Computed values

compound & system & method & remark & specific surface energy (mean of both faces) [J/m²] & magnitude of the vacuum potential step across the slab [eV] \\
\hline
a free-standing (001) film of 5 cation layers cut from brookite (Pbca) TiO2 & indexed on a 9.2 × 5.4 × 5.1 Å cell, bare & r2SCAN+rVV10 & not checked against measurements & 1.41 & 0.00 \\